Ta substituting for Al at the Σ5 (210)[001] symmetric tilt grain boundary in L12 Al3Sc, one solute atom per 1.12 nm² / r2SCAN (remark: not checked against measurements) / energy of the solute at its most stable segregation site minus that on a substitutional site in bulk Al$_{3}$Sc: -0.75 eV